Crystal & Symmetry & Theory & Plasma frequency ω$_{p}$ [eV] & r.m.s. Fermi speed [×10⁵ m/s] & Bulk resistivity × electron mean free path [×10⁻¹⁶ Ω m²] & Lowest plasma frequency ω$_{p}$ [eV] & max. plasma freq. [eV] & Resistivity scaling figure of merit ρλ for the best axis [×10⁻¹⁶ Ω m²] \\
\hline
Ru2MnAl & P4/mmm & r²SCAN & 4.79 & 4.39 & 9.88 & 4.57 & 5.20 & 8.86 \\
Chevrel-phase Mo$_{6}$SmS$_{8}$ & - & r²SCAN & 1.45 & 1.97 & 47.3 & 1.07 & 2.01 & 24.1 \\
monoclinic CuNaTeSe$_{3}$ & P2$_{1}$/m & r2SCAN+rVV10 & 0.97 & 2.30 & 157 & 0.28 & 1.50 & 66.3 \\
tetragonal Zr$_{5}$Si$_{2}$As & I4/mcm & r²SCAN & 2.45 & 2.31 & 21.1 & 2.09 & 2.61 & 19.1 \\